DFT results

Q: What does harmonic transition-state theory on RPBE//rev-vdW-DF2 give for MoI$_4$* + Si* ⟶ MoI$_3$* + SiI* on the mixed Mo-Si termination of tetragonal MoSi$_2$(110)?
A: The log10 of the forward reaction rate per site in s⁻¹ at unit coverages and 200 °C is 2.2, the log10 of the forward reaction rate per site in s⁻¹ at unit coverages and 300 °C is 4.1, the log10 of the forward reaction rate per site in s⁻¹ at unit coverages and 400 °C is 5.4 and the lg(k$_{rev}$/s⁻¹) at 300 °C, site-normalised, unit coverages is 8.0.

Q: What does r2SCAN-D4//ωB97X-D3(BJ) give for gaseous Sn(MeCp)2 (name: bis(methylcyclopentadienyl)tin) (remark: not checked against measurements)?
A: The vertical ionization energy is 7.25 eV, the ionization energy (adiabatic, cation rearranged) is 6.87 eV, the adiabatic electron affinity EA_ad (anion undergoes rearrangement) is 0.44 eV and the vertical detachment energy (VDE) of the structurally rearranged anion is 1.43 eV.

Task: estimate the rev-vdW-DF2//r2SCAN+rVV10 result for the reaction Cr* + 3 F* + H(Me2amd)(g) → Cr vacancy + CrF2(Me2amd)(g) + HF(g) (Me2amd = N,N'-dimethylacetamidinate) at a top Cr atom (originally bonded to 5 F) on CrF3(01-12) at its fivefold site (1.27 nm² cell) (remark: r2SCAN+rVV10 missed its lab check on which materials etch; includes a rearrangement of the surface; its electronic state is in doubt).
Answer: net reaction energy per atom removed 4.61 eV

Q: What does r2SCAN meta-GGA give for a Ga atom (bonded to 4 O; 2.46 Å from the defect) at interstitial H (charge -1; as H on metal; nearest metals Zn at 1.6 Å, Zn at 2.0 Å, Zn at 2.4 Å, Ga at 2.5 Å and Ga at 2.9 Å) in amorphous gallium-zinc oxide (1:2 Ga:Zn) (remark: not checked against measurements; a learned potential made the glass; usually not the lowest form at this charge; includes a lasting rearrangement of the glass; without the cell's charged background, about 0.2 eV higher per unit of positive charge; with the core hole its sign may differ)?
A: The initial-state Ga 1s core-level shift (CLS) from the mean Ga binding energy in the defect-free film is -0.10 eV and the initial-state ΔBE(Ga 1s) vs. the same atom without the defect is -0.22 eV.

Q: What does PBEsol on HSE06 geometries give for Ga incorporated on the Zr sublattice paired with Sc incorporated on the Zr sublattice (GaZr–ScZr) in m-zirconia (charge -1, spin 1/2, about C1 symmetry, nucleus: Zr with 7 O at 2.05 to 2.27 Å, 3.68 Å from the atom with the most spin) (remark: this charge is never the stable one; the isotropic part lacks core polarization)?
A: The b(⁹¹Zr) (axial hf coupling, A∥ = a + 2b) is -0.12 MHz.

Task: estimate the HSE06 hybrid DFT result for bismuth replacing aluminum in α-Al2O3 (#167) (charge +1, spin 1/2, about C3 symmetry, nucleus: O with 4 Al at 1.83 to 2.00 Å, 4.2 Å from the atom with the most spin, mean of 3 alike).
Answer: isotropic part of the ¹⁷O hyperfine tensor -5.55 MHz, A$_{dip}$(¹⁷O) (A∥ = A$_{iso}$ + 2A_dip) -1.98 MHz, N↑ − N↓ in the atom's Voronoi cell 0.011 electrons, s-orbital spin population in the atom's PAW sphere 0.001 electrons and integrated p spin density inside the atomic PAW sphere 0.009 electrons

Q: What does r2SCAN meta-GGA give for an O atom (bonded to 2 In, 1 Ga and 1 Zn; 2.67 Å from the defect) at an O vacancy with one H 4.1 Å away (charge +1; as H on metal; the missing O was bonded to 2 Ga and 1 Zn; the metals nearest to the vacant site are Zn at 2.0 Å, Ga at 2.5 Å, Ga at 3.3 Å, In at 3.6 Å and In at 3.7 Å) in low-density non-crystalline InGaZnO$_4$ (mass density 4.75 g/cm³) (remark: such values missed their lab check; a learned potential made the glass; includes a lasting rearrangement of the glass)?
A: The ¹⁷O quadrupole coupling C_Q (eQV_zz/h) is -3.14 MHz and the EFG asymmetry parameter η is 0.27.

Task: estimate the optB88-vdW//rev-vdW-DF2 result for the reaction HCOOH* → HCO* + OH* on Ir(111) precovered with 1.9 acac per nm² (1.61 nm² cell, acac: acetylacetonate) (remark: the same calculation in rev-vdW-DF2 missed its lab check on clean surfaces' barriers).
Answer: intrinsic activation energy of the surface step, from the adsorbed reactant 0.30 eV and reverse activation energy relative to the separately adsorbed products 0.36 eV